Simulation summary

MnP-type iridium monosilicide in No. 62, uniaxial strain ε = +3% along [010]; r2SCAN meta-GGA; longest center-to-vertex distance in the Ir coordination polyhedron 2.575 angstrom; average transverse strain -0.971 %
molybdenum hexafluoride (MoF6) in No. 148; r²SCAN+D3(BJ); calculated energy gap 4.59 eV
Sc2Ag2Cu2MgIn in P-4m2; GGA-PBEsol; enthalpy of formation -0.28 eV atom⁻¹
silica (SiO2) in No. 19; BEEF-vdW; effective mass of electrons 0.54 m_e; vs expt.: SiO2 (amorphous): electron mass 0.5 m_e (film, tunnelling effective mass, thermally grown thin oxide, Fowler-Nordheim tunnelling)